First-principles data

We ran PET-OMAD-S (machine-learned potential) on a neutral Ti vacancy (VTi) (site 3 of 3) in Ti6TaAlC4 (space group P-6m2) (48-atom simulation cell, with respect to the elemental phases) and found that its energy of formation is 7.7 eV.
We ran r²SCAN+D3(BJ) on a neutral Sb-on-Bi antisite (SbBi) in Cs4Cu2SbBi (space group Amm2) (32-atom simulation cell, with respect to the elemental phases) and found that its energy of formation is -0.4 eV.
When a neutral Se-on-Sb antisite (SeSb) in a sheet of Bi4Sb2SeTe8 (30-atom simulation cell, with respect to the elemental phases) is calculated with LDA (remark: doubtful: it includes the strain energy of another functional's geometry), the energy of formation is 1.3 eV.
We ran rev-vdW-DF2 on neutral H in an interstitial position (H(i)) in Rb2TeO4 (space group I4/mmm) (35-atom simulation cell, with respect to the elemental phases) (remark: doubtful: it includes the strain energy of another functional's geometry) and found that its energy of formation is -0.6 eV.
We ran HSE06 on a neutral Ga-on-Al antisite (GaAl) (site 2 of 3) in Ga2Al3N2P3 (space group P1) (30-atom simulation cell, with respect to the elemental phases) (remark: doubtful: it includes the strain energy of another functional's geometry) and found that its energy of formation is 0.8 eV.
We ran PET-MAD-S 1.6 (machine-learned potential) on a neutral W-on-Mo antisite (W(Mo)) in TaVW4Mo2 (space group P-4m2) (32-atom simulation cell, with respect to the elemental phases) and found that its energy of formation is 0.0 eV.
When a neutral Fe-on-Co antisite (FeCo) in LaFeCoB2 (space group I-4m2) (25-atom simulation cell, with respect to the elemental phases) is calculated with HSE06 (remark: doubtful: it includes the strain energy of another functional's geometry), the energy of formation is 1.4 eV.
When a neutral Zr-on-Al antisite (ZrAl) (site 2 of 3) in Zr2NiAl8 (space group P4/mmm) (44-atom simulation cell, with respect to the elemental phases) is calculated with PBEsol, the energy of formation is 0.4 eV.
When a neutral Pt vacancy (VPt) (site 4 of 4) in Nb2Pt9Au (space group P4/mmm) (24-atom simulation cell, with respect to the elemental phases) is calculated with r2SCAN, the energy of formation is 1.4 eV.
We ran r2SCAN on a neutral Pd vacancy (VPd) (next to 6 Ni and 6 Pd) in Pd3Ni2 (space group C2/c) (30-atom supercell, Pd-rich conditions) and found that its energy of formation is 1.3 eV.
When a neutral S vacancy (VS) in a sheet of Ga2TeS (32-atom simulation cell, with respect to the elemental phases) is calculated with r2SCAN, the energy of formation is 3.0 eV.
We ran PBEsol on a neutral Ru vacancy (VRu) in Nb7Ru (space group I4/mmm) (32-atom supercell, Nb-rich conditions) and found that its energy of formation is 3.1 eV.
When a neutral Cu-on-Se antisite (CuSe) (site 2 of 2) in Cu2ZnSiSSe3 (space group P1) (40-atom simulation cell, with respect to the elemental phases) is calculated with MACE-MPA-0 (machine-learned potential), the energy of formation is 2.5 eV.
We ran PBEsol on a neutral As vacancy (5-fold site) in HfZrGe2As2 (space group P4mm) (24-atom cell, from the pure elements) and found that its energy of formation is 2.6 eV.
When neutral N in an interstitial position (N(i)) in Y5Si3 (space group I4/mcm) (32-atom supercell, Y-rich conditions) is calculated with vdW-DF-C09 (remark: doubtful: it includes the strain energy of another functional's geometry), the energy of formation is -3.6 eV.
When a neutral Sc vacancy (VSc) (10-fold site) in Sc4CSb2 (space group I4/mmm) (35-atom simulation cell, with respect to the elemental phases) is calculated with MACE-MPA-0 (machine-learned potential), the energy of formation is 1.6 eV.